Calculated properties

crystal, space group, functional, result
RbKTiO3, P21/m, DFT-HSE06, calculated least direct gap 5.28 eV; calculated band gap with spin-orbit coupling 5.28 eV
Y3AlN, Pm-3m, DFT-r2SCAN, colour CIELAB (L*) 79; colour CIELAB (a*) 4; colour CIELAB (b*) -3; colour CIELAB (C*) 5